Computed values

[PET-OMat-S (machine-learned potential)] rhombohedral PtTe (No. 166), two-dimensional (2D) nanosheet, 1 layer thick (remark: doubtful: it includes the strain energy of another functional's geometry): formation energy = -0.31 eV/atom
[DFT (r2SCAN)] tetragonal CdP2 (No. 98): formation energy = -0.18 eV/atom